Q: What does optB88-vdW give for La-site Lu (LuLa) (next to 4 Ag and 8 Si) in AgLa2Si3 (space group No. 69) (substituted fraction x = 1/8)?
A: The density of states within about 0.4 eV of the Fermi energy is 0.377 states/eV per atom.

Q: What does N12 give for Bi3La7N2 (space group No. 139)?
A: The density of states within about 0.4 eV of the Fermi energy is 1.068 states/eV per atom.

Q: What does PBEsol give for Hf-site Sc (ScHf) (6-fold site) in Ti2Ni-type Hf2Rh (substituted fraction x = 1/16)?
A: The density of states within about 0.4 eV of the Fermi energy is 0.932 states/eV per atom.

Q: What does r2SCAN give for LaPbPd (space group No. 157)?
A: The density of states within about 0.4 eV of the Fermi energy is 0.399 states/eV per atom.

Task: estimate the PBEsol result for Fe substituting for Co in Ti2Mn2IrCoGe2 (space group P-4m2) (1 in 4).
Answer: density of states within about 0.4 eV of the Fermi energy 0.607 states/eV per atom

Q: What does PBEsol give for Al-site Ag (AgAl) in Heusler AlNbRu2 (with 25% silver)?
A: The density of states within about 0.4 eV of the Fermi energy is 0.548 states/eV per atom.

Q: What does optPBE-vdW give for As substituting for Si in HfRh4Zn2Si (space group P4/mmm) (1 in 4)?
A: The density of states within about 0.4 eV of the Fermi energy is 0.276 states/eV per atom.

Task: estimate the HSE06 result for Sn-site Sb (SbSn) in Rh2SnY (space group No. 194) (substituted fraction x = 1/8).
Answer: density of states within about 0.4 eV of the Fermi energy 0.493 states/eV per atom

Task: estimate the GAM result for S-site Cl (ClS) (site 3 of 6) in Bi2Ge3S6 (space group No. 8) (substituted fraction x = 1/18).
Answer: density of states within about 0.4 eV of the Fermi energy 0.212 states/eV per atom

Q: What does OFR2 give for a neutral Al vacancy (VAl) (next to 2 Al, 4 As and 2 Sb) in ordered AlAs0.5Sb0.5 (space group No. 8) (periodic cell with 32 atoms)?
A: The density of states within about 0.4 eV of the Fermi energy is 0.367 states/eV per atom.

Q: What does TM give for Sn-site Ge (GeSn) in PtRuScSn (space group No. 119) (substituted fraction x = 1/8)?
A: The density of states within about 0.4 eV of the Fermi energy is 0.292 states/eV per atom.

Q: What does r2SCAN give for In-site Cd (CdIn) in InTi3 (space group No. 223) (substituted fraction x = 1/8)?
A: The density of states within about 0.4 eV of the Fermi energy is 1.296 states/eV per atom.

Task: estimate the r²SCAN+D3(BJ)-ATM result for BaPPt2 (space group No. 141).
Answer: density of states within about 0.4 eV of the Fermi energy 0.340 states/eV per atom

Q: What does r²SCAN+SOC give for a neutral Ga vacancy (site 2 of 3) in Mg2AgGa8 (space group P4/mmm) (33-atom cell)?
A: The density of states within about 0.4 eV of the Fermi energy is 0.345 states/eV per atom.

Q: What does LDA give for Pt5W (space group No. 155)?
A: The density of states within about 0.4 eV of the Fermi energy is 0.879 states/eV per atom.

Task: estimate the LDA result for Ge2SnZr5 (space group No. 69).
Answer: density of states within about 0.4 eV of the Fermi energy 0.992 states/eV per atom

Task: estimate the TM result for Au2NiPd6Sn6 (space group No. 156).
Answer: density of states within about 0.4 eV of the Fermi energy 0.401 states/eV per atom

Q: What does HSE06 give for a neutral In-on-Sb antisite (InSb) in Au2InSb (space group No. 187) (periodic cell with 32 atoms)?
A: The density of states within about 0.4 eV of the Fermi energy is 0.255 states/eV per atom.

Task: estimate the OFR2 result for Cs substituting for Ba in BaSi2 (space group P6/mmm) (1 in 12).
Answer: density of states within about 0.4 eV of the Fermi energy 0.526 states/eV per atom

Q: What does r²SCAN+SOC give for 1T-PtTe2?
A: The density of states within about 0.4 eV of the Fermi energy is 0.386 states/eV per atom.

Task: estimate the TM result for Ge-site In (InGe) (site 1 of 2) in GePd2 (space group No. 157) (substituted fraction x = 1/9).
Answer: density of states within about 0.4 eV of the Fermi energy 0.282 states/eV per atom

Task: estimate the optB88-vdW result for S4V3 (space group No. 176).
Answer: density of states within about 0.4 eV of the Fermi energy 0.582 states/eV per atom

Q: What does TASK give for a neutral In vacancy (VIn) in AgCu4In (space group No. 216) (periodic cell with 24 atoms)?
A: The density of states within about 0.4 eV of the Fermi energy is 0.302 states/eV per atom.

Task: estimate the LDA result for a neutral Pt-on-Sc antisite (PtSc) (15-fold site) in CPtSc3 (space group No. 74) (periodic cell with 30 atoms).
Answer: density of states within about 0.4 eV of the Fermi energy 0.726 states/eV per atom

Task: estimate the HSE06 result for Ge4Ir3Pt (space group No. 6).
Answer: density of states within about 0.4 eV of the Fermi energy 0.279 states/eV per atom

Task: estimate the HISS result for InMg4Pd3 (space group No. 123).
Answer: density of states within about 0.4 eV of the Fermi energy 0.279 states/eV per atom

Task: estimate the HISS result for Pd2Pt5Y (space group No. 55).
Answer: density of states within about 0.4 eV of the Fermi energy 0.597 states/eV per atom

Q: What does optB88-vdW give for N-site F (FN) (6-fold site) in hexagonal N3W2 (with 16.7% fluorine)?
A: The density of states within about 0.4 eV of the Fermi energy is 0.484 states/eV per atom.

Q: What does HSE06+D3(BJ) give for CdSe12Ta5 (space group No. 143) (dopants close together)?
A: The density of states within about 0.4 eV of the Fermi energy is 0.522 states/eV per atom.

Q: What does HSE06 give for Al-site Cd (CdAl) (site 2 of 2) in Al3NbPt12 (space group No. 123) (substituted fraction x = 1/6)?
A: The density of states within about 0.4 eV of the Fermi energy is 0.401 states/eV per atom.

Task: estimate the HSE06 result for a neutral Ag-on-Co antisite (AgCo) in AgCoMo6 (space group No. 200) (periodic cell with 32 atoms).
Answer: density of states within about 0.4 eV of the Fermi energy 0.571 states/eV per atom and spin polarization P close to the Fermi level -0.96 %

Q: What does r²SCAN+rVV10 give for Pd-site Cd (CdPd) (next to 6 Al and 7 Pd) in Al3Pd5 (space group No. 55) (with 10% cadmium)?
A: The density of states within about 0.4 eV of the Fermi energy is 0.338 states/eV per atom.